Simulation summary

V_O near the interface of m-ZrO2 (001) over amorphous SiO2, 0.2 Å into the monoclinic ZrO2 from interface 1, total charge 0, reaction: the O vacancy + H2 → 2 H on its cations by DFT-r2SCAN (remark: one path at one site in one model; not checked against measurements) → energy of the reaction-path starting point relative to the neutral site and H2 at infinite separation -0.03 eV, ΔETS vs. neutral site + H2(g) 0.60 eV, FS energy referenced to the separated reactants, neutral site and gas-phase H2 -1.00 eV
a-Al2O3/a-SiO2 interface with a nearby oxygen vacancy, 5.2 Å into the amorphous Al2O3 from interface 1, total charge 0, reaction: among the atoms of the O vacancy + H2, a step that breaks Al-O, Al-H, Al-H, Al-O, Al-H and Al-O and forms Al-O, Al-O, Al-O and Al-H by RPBE (remark: one path at one site in one model; not checked against measurements) → energy of the reaction-path starting point relative to the neutral site and H2 at infinite separation -1.02 eV
an O vacancy near the interface of amorphous ZrO2 on amorphous Al2O3, 0.6 Å into the amorphous ZrO2 from interface 1, total charge 0, reaction: the O vacancy + H2 → 2 H on its cations by HISS (remark: one path at one site in one model; the H2 is bound to the site; an end point may not be fully relaxed; the start is hardly a minimum; not checked against measurements) → energy of the reaction-path starting point relative to the neutral site and H2 at infinite separation 0.54 eV
an O vacancy near the interface of amorphous HfO2 on amorphous SiO2 (model 2), 5.3 Å into the amorphous SiO2 from interface 1, total charge 0, reaction: Si-Si + H2 → Si-H + H-Si by RPBE (remark: one path at one site in one model; not checked against measurements) → energy of the reaction-path starting point relative to the neutral site and H2 at infinite separation 0.30 eV, ΔETS vs. neutral site + H2(g) 2.09 eV, FS energy referenced to the separated reactants, neutral site and gas-phase H2 -0.53 eV
a regular Si-O bond near the interface of HfO2/SiO2 on Si0.75Ge0.25(001) strained to Si, 1.7 Å into the amorphous SiO2 from interface 1, the upper (001) face of Si0.75Ge0.25 against SiO2, total charge 0, reaction: among the atoms of Si-O + H2, a step that breaks Hf-H and H-H and forms O-H and Si-H by HISS (remark: one path at one site in one model; not checked against measurements) → energy of the reaction-path starting point relative to the neutral site and H2 at infinite separation -0.24 eV, FS energy referenced to the separated reactants, neutral site and gas-phase H2 1.77 eV
regular Hf-O bond near the interface of an orthorhombic Hf0.5Zr0.5O2(100) film on amorphous Al2O3, 0.0 Å into the amorphous Al2O3 from interface 1, total charge 0, reaction: among the atoms of Hf-O + H2, a step that breaks Hf-O and H-H and forms Zr-H, Al-H and O-H by HISS (remark: one path at one site in one model; not checked against measurements) → energy of the reaction-path starting point relative to the neutral site and H2 at infinite separation 0.31 eV, FS energy referenced to the separated reactants, neutral site and gas-phase H2 0.87 eV
pristine Al-O bond near the interface of non-crystalline Al2O3 on SnO(001), 1.5 Å into the amorphous Al2O3 from interface 1, total charge 0, reaction: Al-O + H2 → Al-H + H-O by HSE06+D3(BJ) (remark: one path at one site in one model; not checked against measurements) → energy of the reaction-path starting point relative to the neutral site and H2 at infinite separation 0.23 eV, ΔETS vs. neutral site + H2(g) 0.62 eV, FS energy referenced to the separated reactants, neutral site and gas-phase H2 0.00 eV
V_O near an interface of the La-doped HfO2/SiO2/Si(001) stack, 4.8 Å into the amorphous HfO2 from interface 2, the first interface of SiO2 with HfO2, total charge 0, reaction: the O vacancy + H2 → 2 H on its cations by r2SCAN+rVV10 (remark: one path at one site in one model; the reactants have a lower arrangement; not checked against measurements) → energy of the reaction-path starting point relative to the neutral site and H2 at infinite separation 0.01 eV